DFT results

[r²SCAN+rVV10] BaSrAuP (F-43m), 197Au Mössbauer spectrum: Mössbauer quadrupole splitting of gold = 0.00 mm/s
[r2SCAN meta-GGA] ZnAu2Hf (Fm-3m), 197Au Mössbauer spectrum: Mössbauer quadrupole splitting of gold = 0.00 mm/s
[r2SCAN meta-GGA] Au2TiMg (Fm-3m), 197Au Mössbauer spectrum: Mössbauer quadrupole splitting of gold = 0.00 mm/s
[r2SCAN meta-GGA] AuCu4Sc (F-43m), 197Au Mössbauer spectrum: Mössbauer quadrupole splitting of gold = 0.00 mm/s
[r2SCAN meta-GGA] MgAuSb (F-43m), 197Au Mössbauer spectrum: Mössbauer quadrupole splitting of gold = 0.00 mm/s
[r2SCAN meta-GGA] potassium auride (Pm-3m), 197Au Mössbauer spectrum: Mössbauer quadrupole splitting of gold = 0.00 mm/s
[r2SCAN meta-GGA] SnAu (Fm-3m), 197Au Mössbauer spectrum: Mössbauer quadrupole splitting of gold = 0.00 mm/s
[r2SCAN meta-GGA] BaMg3Au (Pm-3m), 197Au Mössbauer spectrum: Mössbauer quadrupole splitting of gold = 0.00 mm/s